Calculated properties

* SrCuAgSiSSe3 (P1): r²SCAN+D3(BJ) computed smallest direct gap 1.203 eV
* Cu3Ir6Mg2Zn (Cmm2): vdW-DF-cx (remark: doubtful: it includes the strain energy of another functional's geometry) energy of mixing from Ir2CuZn and Ir2CuMg in the P4mm structure -7.888 meV/atom